an adatom of N on free-standing monolayer 1T-SnSe2
functional: DFT-HSE06
remark: the same atoms are lower as another defect; not checked against measurements
binding energy of the free neutral atom to the sheet (positive if bound): 1.79 eV

an adatom of Cl on the S face on free-standing monolayer MoSSe (Janus 2H)
functional: DFT-HSE06
remark: not checked against measurements
binding energy of the free neutral atom to the sheet (positive if bound): 0.57 eV

free-standing single layer of 1T-ZrS₂ with one adsorbed palladium atom
functional: r2SCAN+rVV10
remark: not checked against measurements
binding energy of the free neutral atom to the sheet (positive if bound): 3.95 eV

isolated zinc adatom on an unsupported 2H-WS₂ monolayer
functional: rev-vdW-DF2
remark: not checked against measurements
binding energy of the free neutral atom to the sheet (positive if bound): 0.15 eV

isolated Ti adatom on a freestanding 2H-phase WSe₂ monolayer biaxially stretched by 2%
functional: DFT-HSE06
remark: not checked against measurements
binding energy of the free neutral atom to the sheet (positive if bound): 1.90 eV